r2SCAN with HSE06 band edges gives a Ni-on-Ca substitution in orthorhombic CaSiN2 (site 8c at 0.24 0.51 0.57, in the growth that favours it most) (remark: further charges may be stable) a midgap formation energy of 1.42 eV.
r2SCAN with HSE06 band edges predicts that Cl on O's site in La3AlO6 (Cmc21) (site 4a at 0 0.45 0.69, in the growth that favours it most) (remark: further charges may be stable) has a midgap formation energy of 0.47 eV.
r2SCAN with HSE06 band edges gives a Sn-on-Zn substitution in GaInZnO4 (R3m, no. 160) (in the growth that favours it most) (remark: further charges may be stable) a midgap formation energy of -1.68 eV.
r2SCAN+rVV10 with HSE06 band edges gives a Zr-on-Ac substitution in Bi3AcS6 (P21/m, no. 11) (in the growth that favours it most) a midgap formation energy of 1.16 eV.
r2SCAN with HSE06 band edges gives an Al-on-Si substitution in Zn2GeSiN4 (I-4, no. 82) (in equilibrium with the phases into which the crystal would decompose) a midgap formation energy of 1.06 eV.
r2SCAN with HSE06 band edges gives interstitial S in monoclinic Ga2S3 (Cc) (in the growth that favours it most) a midgap formation energy of 1.59 eV.
r2SCAN with HSE06 band edges predicts that a Sc self-interstitial in Sc2SrS4 (Pnma, no. 62) (in the growth that favours it most) (remark: further charges may be stable) has a midgap formation energy of 1.47 eV.
r2SCAN with HSE06 band edges predicts that a F-on-S substitution in BeAg2GeS4 (I-4, no. 82) (in the growth that favours it most) has a midgap formation energy of 1.78 eV.